According to DFT (r2SCAN), an O atom (bonded to 2 In and 2 Zn; 2.78 Å from the defect) at an O vacancy (charge 0; the missing O was bonded to 1 In and 3 Zn; nearest metals Zn at 1.6 Å, In at 1.6 Å, Zn at 2.3 Å, Zn at 3.0 Å and Zn at 3.1 Å) in amorphous InGaZnO4 of low density (4.75 g/cm³) (remark: not checked against measurements; a learned potential made the glass; includes a lasting rearrangement of the glass; with the core hole its sign may differ) has an initial-state contribution to the O 1s binding energy shift from the average over O atoms in the defect-free film of 0.18 eV and an initial-state contribution to the O 1s binding energy shift, referenced to the same atom with no defect present of 0.07 eV.
According to r²SCAN+rVV10, a full inhibitor layer of 1,3-dimethylimidazol-2-ylidene (bound by IMe + H* → C5H9N2*) on methylated a-SiO2 (SiOCH model) with 2.8 Si-CH3 and 1.4 OH per nm² (1.45 nm² cell, 0.7 molecules per nm²) (remark: one more molecule would fit; one patch of a glass that a learned potential made; the slab may have a lower form; this layer may not form) has a slab HOMO energy vs. vacuum of -6.06 eV and an energy of the slab's lowest empty electronic level with the vacuum level at zero of -1.47 eV.